| Formula | Symmetry | Case | Method | Remark | Result |
|---|---|---|---|---|---|
| monoclinic HfO2 | P21/c | Ti on Hf's site next to interstitial Li, net spin 1 μB at charge 0 and 2 μB at charge -1 | DD-r2SCAN | the host also self-traps holes; such values missed their lab check | full width at half maximum of the emission band at 0 K for hole capture at charge -1 0.55 eV |
| rearranged form of bare β-Si3N4(0001) | - | one impact of a neutral 50 eV Ar atom, incident at 75° from the normal, on a line that passes 0.98 Å from N at the top and 1.38 Å from Si 0.6 Å below the top, slab at 0 K, depths below the host's highest atom, negative above it | r2SCAN molecular dynamics | one trajectory, not a mean | E_kin,slab(t = 169.7 fs) 3.96 eV |
| an NbOI2-type monolayer of NbOClI (Cl and I on alternate bridges, with the metals paired across Cl) | - | uniform polarization reversal at fixed lattice, at the transition state | r2SCAN+rVV10 | not checked against measurements | closest Nb–O contact around 6-coordinate Nb 1.84 Å; maximum Nb-O distance for Nb with 6 neighbors 2.04 Å; Nb–Cl bond length at 6-coordinated Nb 2.45 Å; Nb–I bond length at 6-coordinated Nb 2.88 Å |
| Ru substituting for Mo in free-standing monolayer 2H-MoS2 | - | - | HSE06 | a charge is only barely stable; such values missed their lab check | transition level ε(-/0) measured from the VBM 2.12 eV; transition level ε(-/0) measured down from the CBM 0.10 eV; position of the 0/-1 defect transition level relative to E_vac -4.26 eV |
| interstitial H near the interface of SiO2 on Si(110) | - | 1.3 Å into the amorphous SiO2 from interface 1, bonded to 2 Si at charge +1, bonded to 1 Si at charge -1 | HISS | one site in one model; a metastable level in HSE06; its rebonding leaves an atom further out short of a bond; the same calculation in HSE06 missed its lab check | thermodynamic transition level ε(0/-1) relative to the Si valence band maximum 0.98 eV |
| aqueous equilibrium [MoO(OH)3(H2O)] + NO3⁻ + H⁺ ⇌ [MoO(NO3)(OH)2(H2O)2] | - | ligand, in any protonation state: nitrate | ωB97M-V/C-PCM//B3LYP-D4 with no outer waters and a literature proton hydration energy | not checked against measurements, and ωB97M-V/SMD's mean absolute error on binding constants is 9.3 log units | log Keq at 25 °C -1.3 |
| C vacancy near the interface of SiO2 on the (11-20) face of 4H-SiC | - | 2.3 Å into the 4H-SiC from interface 1, at a site bonded to 4 Si, Fermi level at the VBM of 4H-SiC, against graphite | r²SCAN | one site in one model; not checked against measurements | E_form(q = +2) 2.27 eV |
| cubic RuTi | Pm-3m, no. 221 | nitrogen trapped by the ruthenium vacancy, N coordinated by 1 Ru and 4 Ti, vacancy formation energy included, N from NH3 releasing H2, removed Ru referenced to elemental Ru | r²SCAN | not checked against measurements | solution energy without ZPE correction 1.93 eV; dissolution energy including zero-point vibrational energy 1.52 eV |
| amorphous phase of In-Ga-Zn-O with 2:1:1 cation stoichiometry | - | Ga atom (bonded to 4 O; 3.10 Å from the defect) at interstitial H (charge +1; as a hydroxyl; nearest metals Ga at 2.3 Å, In at 2.6 Å, In at 2.8 Å, Ga at 3.1 Å and In at 3.2 Å) | HSE06 on r2SCAN geometries | such values missed their lab check; a learned potential made the glass; includes a lasting rearrangement of the glass | ⁷¹Ga quadrupole coupling constant (C_Q) -10.2 MHz |
| cubic CoSi2 | Fm-3m, no. 225 | Pd in solid solution, element-rich limits at μi = μi(pure element) or where a vacancy formation energy reaches zero, other compounds neglected | PBEsol on r2SCAN geometries | not checked against measurements; this route is in doubt | Co-rich equilibrium activation enthalpy of interstitial diffusion, with its most stable site as the zero of energy 2.86 eV; Si-rich equilibrium activation enthalpy of interstitial diffusion, with its most stable site as the zero of energy 3.67 eV |
| one chlorine atom introduced into the amorphous Ta50C25N25 structure | - | in one cell, at the most stable site, with nearby atoms Ta 2.40, Ta 2.44, C 2.56, Ta 2.63, C 2.75 Å away, without zero-point energy | PBEsol on rescaled r2SCAN geometries | not checked against measurements; the glass itself settled at a site, which makes this unsure; a most stable site has a host atom moved to another place, and a lower one may have been missed; a learned potential made the glass | solution energy E_sol at the lowest-energy site (per atom, referenced to Cl2 gas) -1.14 eV |
| Pt(MeCp)Me3 adsorbed on fluorinated bixbyite Y2O3(111), with 3.1 bridging F per nm² | - | coverage 0.52 per nm², intact | r2SCAN+rVV10 | - | E_def(surface) 0.09 eV; distortion energy of the adsorbate, E_dist,ads 0.07 eV; interaction energy between the deformed adsorbate and the deformed surface -1.35 eV; nonlocal dispersion contribution to the adsorption energy -0.53 eV |
| SiH3(NMe2) adsorbed on AlN(10-10), with one OH on each top Al and one H on each top N | - | coverage 1.08 per nm², intact | r2SCAN+rVV10 | the surface is metastable, as it has a lower form | shortest hydrogen bond donated by surface O-H groups, H···N distance 1.89 Å; largest Δd(Si-N) on adsorption 0.017 Å; largest Δd(C-N) on adsorption 0.011 Å |
| interstitial O2 molecule in amorphous In-Ga-Zn oxide (In:Ga:Zn = 1:4:1) | - | mean over sites next to voids | DD-PBE0 + transition-state theory with r2SCAN prefactors | a learned potential made the glass; not checked against measurements; it may sooner change its charge at most sites; a lower hop is often missed; one hop doesn't show how mobile it is | lg of the lowest-barrier O2 hop rate in s⁻¹ at 100 °C and charge 0 -18.6; lg of the lowest-barrier O2 hop rate in s⁻¹ at 250 °C and charge 0 -9.8; lg of the lowest-barrier O2 hop rate in s⁻¹ at 400 °C and charge 0 -4.9 |
| S substituting for Ni at the coincidence interface of Si-terminated NiSi2(111) with O-terminated α-quartz SiO2(0001) | - | substituting on the most compressed Ni site, one solute atom per 0.88 nm², matched at 7:4 surface cells, rotated by 19.1°, SiO2 strained by 2.4% and 2.4% | r²SCAN | not checked against measurements; an idealized interface, with no sites tried inside the SiO2; the partner has distorted; may depend strongly on the coverage | segregation energy relative to a substitutional site in bulk NiSi2 (negative = favorable segregation) -1.11 eV |
| zircon-type ZrSiO4 | - | hydrogen interstitial complexed with a lanthanum-on-zirconium substitution, charge 0, C1 symmetry, local vibrational mode: the 4th highest of 4, a bend or wag of H across its bond to O, in a phonon gap | r²SCAN | - | fraction of the mode's kinetic energy localized on the defect's H atom 0.70; fraction of the mode's kinetic energy on one O atom 0.99 Å from the defect H atom 0.11; kinetic energy fraction of the mode localized on a Si atom near the defect 0.04; polar angle θ of the displacement relative to c (defect H) 27 ° |